Calculated properties

r2SCAN gives the 99Ru Mössbauer spectrum of PuRu3B2 in P6/mmm a Ru Mössbauer isomer shift with respect to ruthenium metal of -0.16 mm/s, a Ru Mössbauer quadrupole coupling constant e²qQ of 0.74 mm/s, a main component V_zz of the EFG tensor at Ru of 9.52 ×10²¹ V/m² and an asymmetry parameter η of the Ru EFG tensor of 0.36. r2SCAN gives Sc4GaAsSe2 in P2/m a number of electrons in occupied 3d states per Sc atom of 1.8, an occupied Sc 3d band center relative to the Fermi level of -2.56 eV, a number of electrons in occupied 4s states per Ga atom of 1.3, an occupied Ga 4s band center relative to the Fermi level of -6.17 eV, a number of electrons in occupied 4p states per Ga atom of 2.6 and an occupied Ga 4p band center relative to the Fermi level of -1.39 eV. r2SCAN+rVV10 gives B3N3H3F3 in R-3c an E(VB) − E(VB−1) of 0.00 eV. r2SCAN+U predicts that NaTlPu2Cl8 in P2/m has a magnetic moment per atom of 0.0 μB/atom. r2SCAN predicts that PtCu5Zn6 in Cmmm has a N(E_F) of 0.26 per eV per atom. r2SCAN+U+rVV10 gives Ag5CrBr8 in Cmmm an effective hole mass parallel to b of 0.49 mₑ, a m*_h,a of 0.99 mₑ and a hole effective mass along the c axis of 1.2 mₑ. r2SCAN gives Ti2NbGe in P4/mmm an unscreened plasma energy of the conduction electrons of 4.18 eV, a minimum Drude plasma frequency over polarization directions of 3.59 eV, a lowest plasmon energy of 18.82 eV, an opaque-surface solar absorptance α_sol of 41 %, a luminous transmittance T_lum for a 10 nm thin film of 19 % and a hyperbolic bandwidth of 0.00 eV. r2SCAN gives SrIrSb in Pnma a position of the reflectivity dip of 480 nm and a R_min at the reflectivity dip of 32 %.